First-principles data

HgCoC4N4S4 [I-4], B-on-C substitution (BC), with 12.5% boron by r²SCAN => computed largest gap near EF 0.834 eV, computed HOMO-LUMO energy gap ΔEHL 0.564 eV
Ti6CoRu7Al2 [C2] by PET-OMat-S (machine-learned potential) => volume 14 Å^3/atom
RuIr4 [R-3m] by GGA-PBEsol => B0 381 GPa
Cu4ZrS4 [I-42m] by GGA-PBEsol (remark: without LO-TO splitting) => highest-frequency Γ mode without LO–TO splitting 434 cm^-1
Ba3Al2Sn2 [Immm] by GGA-PBEsol => ΔEf -0.6 eV atom⁻¹
Ga2S2Te [I4_1md], Hf-on-Ga substitution (HfGa), on 1 of 16 sublattice sites by r2SCAN0 => computed largest gap near EF 1.951 eV, computed HOMO-LUMO energy gap ΔEHL 1.637 eV, total spin moment per cell 1 μB, largest single-site spin moment (m_max) 0.551 μB
Co5Pt4 [I4/mmm], (100) surface plane, 7.8 Å thick film by GGA-PBEsol => E_surf 2.5 J/m2
CsKS2 [P-62m] by GGA-PBEsol => enthalpy of mixing ΔH_mix from the P-62m end members KS and CsS 10.83 meV/atom
SrCaTe4 [P4/nbm], (100) surface plane, 3.4 Å thick film by HSE => average nearest-neighbor distance 2.953 Å, geometric slab thickness excluding atomic radii 1.753 Å, separation of the closest pair of atoms 2.793 Å
Zr2WTi2C5 [R-3m], P-on-C substitution (PC) (next to 6 Ti), on 1 of 20 sublattice sites by GGA-PBEsol => energy of substitution 0.2 eV
SbAsO3, neutral As-on-Sb antisite in a sheet, 30-atom cell by r2SCAN+D3(BJ)-ATM (remark: doubtful) => E_vac − E_VBM 6.3 eV
BaO8Cl2 [Fddd], P-on-O substitution (PO) (2-fold site), on 1 of 32 sublattice sites by GGA-PBEsol (remark: doubtful: it relaxed to a cell whose proportions differ from the given one's by over 8%) => total spin moment per cell 1 μB, largest single-site spin moment (m_max) 0.347 μB
La2Pd6Sn [P-3m1] by r²SCAN => volume 20 Å^3/atom
FeCo2 [C2/m], (001) surface, 7.9 Å film by HISS (remark: doubtful: it includes the strain energy of another functional's geometry) => E_surf 2.6 J/m2
Cu2SnP2 [P-3m1], (11-20) surface plane, 7.6 Å thick film by r²SCAN => average nearest-neighbor distance 2.372 Å, geometric slab thickness excluding atomic radii 5.666 Å, separation of the closest pair of atoms 2.284 Å
Sc4InS2 [P2_1/m], I-on-S substitution (IS), on 1 of 8 sublattice sites by PET-OMat-S (machine-learned potential) => energy of substitution 3.4 eV
NaIrS2 [P-3m1], (10-10) surface plane, 6.3 Å thick film by HSEsol => CBM depth below vacuum 4.5 eV
Ir2Si [Pnma], (100) surface, 5.3 Å film by HSEsol => computed energy gap 0.0 eV
ScPt3Al2 [P6_3/mmc], neutral Sc-on-Al antisite (ScAl), supercell of 48 atoms by rMS-RPBEl => electronic density of states near the Fermi level (within about 0.4 eV) 0.282 states/eV per atom
Al5P4As [Cm], (010) surface, 3.9 Å film by r²SCAN => E_surf 0.8 J/m2
LaRuSn3 [I4mm] by optPBE-vdW (remark: doubtful: it includes the strain energy of another functional's geometry) => ΔEf -0.4 eV atom⁻¹
PtGeSb [P2_1/c], (001) surface plane, 11.7 Å thick film by GGA-PBEsol => E_surf 1.0 J/m2
LiInSi2O6 pyroxene, (001) surface plane, 10.1 Å thick film by GGA-PBEsol => computed lowest direct bandgap 1.694 eV
Ca2PdAu, (110) film, about 10 Å thick by HSE => WF 2.8 eV
CoCuSn2 [P-6m2], (11-20) surface plane, 10.0 Å thick film by PET-OMat-S (machine-learned potential) => E_surf 1.0 J/m2
In2Sb2SeS [Pm] by HSE06+D3 => unit-cell parameter a 6.688 Å, unit cell dimension b 4.022 Å, lattice parameter c 7.604 Å, mass per unit volume 4.972 g/cc, average nearest-neighbor distance 2.639 Å, average distance between Se and its 3 nearest neighbours 2.642 Å
La2Ni2Ag [P4/mbm], (101) surface, 6.8 Å film by r²SCAN => electronic density of states near the Fermi level (within about 0.2 eV) 0.764 states/eV per atom
Ag2AlBO4 [I-4] by MACE-MPA-0 (machine-learned potential) => ΔEf -1.8 eV atom⁻¹
Fr2Tl3I5 [C2/m] by GGA-PBEsol => B0 12 GPa
Li2TaBiO6 [R3] by LDA+U => computed largest gap near EF 1.704 eV, computed HOMO-LUMO energy gap ΔEHL 1.704 eV
Au5Ag2Al [Pbam] by GGA-PBEsol => lowest zone-center optical phonon frequency (negative if imaginary) 24.80 cm^-1
MgAg2TiS4 [I-4] by AM05 (remark: doubtful) => electron effective mass 1.08 m0